DFT results

[DFT-PBEsol] bare (110) surface of GaAs, band of the antisymmetric C-H stretch of CH3 bonded to Si (6 modes per cell) at the reacting site after the step SiMe3(NMe2) → SiMe3* + NMe2*, in-plane cell area of 1.4 nm² (remark: not checked against measurements; the product may have lower forms): infrared intensity (per cell, field normal to the surface) = 5.7 km/mol
[HISS] interstitial H in amorphous In-Hf oxide (In:Hf = 5:1), mean over sites (remark: a learned potential made the glass; not checked against measurements; only 7 of 18 sites gave a value; in r2SCAN it would probably ionise first at some sites; a larger cell would probably lower r2SCAN's barrier at some sites): lowest single-hop barrier (charge -1, from H on metal to a hydroxyl) = 1.07 eV
[ωB97M-V//ωB97X-D3(BJ)] gas-phase dissociative electron attachment e⁻ + NiCl2(tmeda) → NiCl2⁻ + tmeda, tmeda: tetramethylethylenediamine (remark: not checked against measurements): thermochemical threshold energy at 0 K = -0.56 eV
[r²SCAN+rVV10] (101)-oriented alpha-cristobalite SiO2 with 4.9 Q3 Si-OH surface sites per nm², band of the antisymmetric deformation of CH3 bonded to Si (6 modes per cell) at the reacting site before the step O-SiMe3* + ZrCl4 → O-ZrCl3* + SiMe3Cl (earlier: SiMe3(NMe2) binds at O-H and loses NMe2 as HNMe2), in-plane cell area of 1.6 nm² (remark: such values missed their lab check in r2SCAN+rVV10): harmonic wavenumber of the band's lowest mode = 1434 cm-1, harmonic wavenumber of the band's highest mode = 1465 cm-1, harmonic wavenumber (as seen by a field normal to the surface) = 1460 cm-1, harmonic wavenumber (as seen by a field parallel to the surface) = 1448 cm-1
[RPBE on r²SCAN geometries] added Au atom in a-Ru46W28N26, geometry-optimized from the largest cavities, site average (remark: the same calculation in r2SCAN missed its lab check; a learned potential made the glass; other atoms move most in some hops; the glass settled further at some sites; single hops understate the barrier to diffusion): barrier of the easiest single hop = 1.71 eV, solution energy at the easiest hop's saddle (against bulk Au) = 2.94 eV
[r²SCAN ΔSCF on HSE06 geometries] SiO2 on (110) silicon, O atom (bonded to 2 Si at 1.60 to 1.65 Å with an angle of 159°; 2.9 Å from the defect's centre; 0.4 Å into the amorphous SiO2 from the interface) at interstitial H (charge -1; 1.1 Å into the amorphous SiO2 from the interface) in a stack (remark: atoms' shifts narrowly missed their lab check; one small model of the interface): core-level O 1s binding-energy shift (relative to the same atom without the defect) = -0.51 eV
[RPBE on rescaled r²SCAN geometries] Al2Sc [Fd-3m, cubic], suspended (100)-oriented film, 0.5 nm in thickness,, atomic layers: 5, termination: Al on both faces (remark: not checked against measurements): excess energy over the bulk crystal (0 K, surplus atoms referred to Al metal) = 0.515 eV/atom, excess energy per nominal surface area (0 K, surplus atoms referred to Al metal) = 1.13 J/m²
[HSE06 on r²SCAN geometries] amorphous In-Ga-Zn oxide (In:Ga:Zn = 2:1:3), Zn atom (bonded to 4 O at 1.94 to 2.14 Å), defect-free, quenched sample 3 (remark: such values missed their lab check; a learned potential made the glass): quadrupole coupling C_Q of ⁶⁷Zn = -21.8 MHz
[PBEsol on rescaled r²SCAN geometries] NiAl [Pm-3m, cubic], F_Ni–O_Ni defect pair, with both F and O off-center,, CsCl-type, 108 sites, relaxed pair distance 2.39 Å, unrelaxed site spacing 4.05 Å, sharing 2 host nearest neighbours, F neighbours 2 Al, O neighbours 4 Al + 1 Ni (remark: not checked against measurements; may include binding to the vacancies beside the guests; the interaction reaches far, so further shells and periodic images may matter): binding energy (positive if they attract) = 0.439 eV
[HISS] interstitial H near the HfO2/Si(001) interface, 7.9 Å into the Si from interface 2, the lower (001) face of Si against HfO2, bonded to 2 Si at charge +1, bonded to 1 Si at charge -1, Fermi level at the VBM of Si, against H2 molecules (remark: one site in one model; not checked against measurements): formation energy (charge +1) = 0.65 eV, formation energy (charge 0) = 1.79 eV
[harmonic transition-state theory on rev-vdW-DF2] surface reaction CH3OH* → CH2OH* + H* on aluminum-terminated D023-ZrAl3(110) (remark: this method missed its lab check on barriers): log10 of the forward rate constant in s⁻¹ (200 °C) = -3.1, log10 of the forward rate constant in s⁻¹ (300 °C) = -0.4, log10 of the forward rate constant in s⁻¹ (400 °C) = 1.5, log10 of the backward rate constant in s⁻¹ (300 °C, per site at unit coverages) = -1.7, log10 of the reaction probability per collision from the gas (300 °C) = -10.0
[HSE06 on r²SCAN geometries] a-Ga-Zn-O (cation ratio Ga:Zn = 1:5), O atom (bonded to 2 Ga and 1 Zn; 2.88 Å from the defect) at an O vacancy holding one H (charge -1; as H on metal; the missing O was bonded to 1 Ga and 3 Zn; nearest metals Ga at 1.6 Å, Zn at 1.8 Å, Zn at 2.1 Å, Zn at 2.7 Å and Ga at 3.2 Å) (remark: such values missed their lab check; a learned potential made the glass; metals trap two of the electrons, and in HSE06 such forms are almost never as stable as charge +1): quadrupole coupling C_Q of ¹⁷O = 6.14 MHz
[r²SCAN+rVV10] perovskite-phase BaTiO3 with 1 indium and 1 tantalum co-substituted for titanium in every 8 formula units, energetically most favorable arrangement found, stress-free monoclinic cell (Cm) (remark: not checked against measurements): calculated band gap = 2.5 eV
[r²SCAN+rVV10] HfO2 (polar orthorhombic Pca2₁) doped with In on 6.25% of the cation sublattice and charge-balanced by vacancies on 1.56% of O sites, (001) film with εxx = εyy = 0% in the film plane, one Hf30In2O63 SQS supercell, all polar units switched together via the tetragonal phase: mean travel of the anions relative to the cations = 0.543 Å, effective charge of an anion over its travel = -1.95 e
[rev-vdW-DF2//r²SCAN+rVV10] clean, dimer-reconstructed Si0.5Ge0.5(100) with buckled dimers in a p(2×2) cell, etch step (*Ge)(*GeF)(*Si)SiF → the surface without it + SiF2(g) (SiF2 leaving, with its neighbour's F; once the site has reacted with 1 F2), simulation cell of 1.22 nm² (remark: r2SCAN+rVV10 missed its lab check on barriers; for the first to leave a perfect terrace; it's only for a move to another site; one random arrangement of the alloy; the saddle may be that of another motion): activation barrier (from an intermediate) = 2.29 eV, reverse barrier (from an intermediate) = 0.98 eV, overall barrier (largest rise from any state to a later one, desorption included) = 2.62 eV
[r²SCAN-D4/SMD//B3LYP-D4] aqueous cleavage of the Si-H bond of SiH-H on an edge of a ten-atom cage cut from silicon and capped with H, as on a (100) face (a cluster model of silicon) by water (helped by NH3), 3 additional explicit H₂O, etchant at 1 mol L⁻¹, associative reaction path (remark: this method missed its lab check): Gibbs energy barrier at 25 °C (largest rise from the reactants or any minimum reached first) = 79.4 kJ/mol, log10 of the Eyring rate per bond in s⁻¹ (25 °C, 1 mol/L of etchant) = -1.1
[HSE06 on r²SCAN geometries] a-Ga-Zn-O (cation ratio Ga:Zn = 1:2), O atom (bonded to 1 Ga and 2 Zn; 2.81 Å from the defect) at interstitial H (charge -1; as a hydroxyl; nearest metals Zn at 2.4 Å, Zn at 2.4 Å, Zn at 2.7 Å, Zn at 2.9 Å and Ga at 3.3 Å) (remark: such values missed their lab check; a learned potential made the glass; metals trap two of the electrons, and in HSE06 such forms are almost never as stable as charge +1; includes a lasting rearrangement of the glass): quadrupole coupling C_Q of ¹⁷O = 4.02 MHz
[harmonic transition-state theory on rev-vdW-DF2] reaction Mo(CH2CHCH2)Cp(CO)2* → Mo(CH2CHCH2)Cp(CO)* + CO* on Mo(321) precovered with 1.8 (Cp) per nm², in-plane cell area 1.67 nm² (remark: this method missed its lab check on clean surfaces' barriers; may be too fast, as any rise to the separated fragments isn't counted): log10 of the reaction probability per collision from the gas (300 °C, if the layer doesn't block it) = 0.0
[DFT-HSE06] α-GaN, Fe_Ga–N_i, charge 0, spin 2, about Cs symmetry, nucleus: Fe with 5 N at 1.77 to 2.06 Å, part of the defect and with the most spin (remark: transition-metal guests' couplings missed their lab check; the orbital term is left out, and may be large): isotropic ⁵⁷Fe hyperfine coupling a = -15.3 MHz, axial ⁵⁷Fe hyperfine coupling b (A∥ = a + 2b) = -3.22 MHz
[ωB97X-D3(BJ)] gaseous W(CO)4(PMe3), name: tetracarbonyl(trimethylphosphine)tungsten: largest C-W-P angle = 180 degrees
[HSE06 at r²SCAN's lattice] hexagonal La2O3 [P-3m1, trigonal], Si_La–Sr_La, 0 charge state, slightly distorted from Cs to C1 symmetry: mean distance from Si to 4 O neighbours (for the defect's Si) = 1.653 Å
[DFT-PBEsol] W [Im-3m, cubic], randomly distributed substitutional Cl on W sites, 12.0 defects per 100 lattice sites (remark: the lattice partly rebuilt itself on relaxing): typical distance from Cl to the nearest Cl = 2.83 Å, typical distance from Cl to the nearest W = 2.38 Å, typical distance from W to the nearest W = 2.67 Å
[ωB97M-V/C-PCM//B3LYP-D4] the aqueous cleavage of the Ga-As bond of Ga(OH)2(H2O)-AsH2 (a cluster model of GaAs) by acetic acid, 3 further explicit waters, etchant at 1 mol/L, a path on which the metal first binds the new group (remark: this method missed its lab check; the change with temperature is unreliable; the metal has fewer neighbors than in many solids, so may react far more easily than its film; the metal may hold too few waters; ωB97M-V's barriers on metals are below measured ones): log10 of the Eyring rate per bond in s⁻¹ (80 °C, 1 mol/L of etchant) = -0.2
[harmonic transition-state theory on optB88-vdW//rev-vdW-DF2] SiH4* → SiH3* + H* on I-precovered, Si-terminated TaSi2(10-12) (6.5 I/nm²), in-plane cell area 1.53 nm² (remark: the same calculation in rev-vdW-DF2 missed its lab check on clean surfaces' barriers; the surface itself rearranges; the layer rearranges into a higher form than its reference, and a lower one may exist; an adsorbed state may be short-lived; the barrier may be far too high, as the path may not begin at the reactant's lowest pose; the search may have missed a lower arrangement of the layer; getting through the layer probably has a higher barrier): log10 of the backward rate constant in s⁻¹ (300 °C, per site at unit coverages) = 10.7